cubic yttrium oxide, Hf$_{\mathrm{Y}}$ defect, charge 0, spin 1/2, on the Y site with 6 O at a mean 2.28 Å, about C1 symmetry, nucleus: Y with 6 O at 2.23 to 2.43 Å, with the most spin by hybrid DFT (HSE06) -> net spin on the atom (in its Voronoi cell) 0.167 electrons, net s spin on the atom (in its PAW sphere) 0.008 electrons, net p spin on the atom (in its PAW sphere) 0.027 electrons, net d spin on the atom (in its PAW sphere) 0.074 electrons, net f spin on the atom (in its PAW sphere) 0.005 electrons
a (111) superlattice of rock-salt MgO and ZnO, 1 and 1 cation planes in turn, stress-free by DFT (PBEsol) (remark: not checked against measurements) -> energy relative to 0.5 rock-salt MgO + 0.5 wurtzite ZnO 105.5 meV per formula unit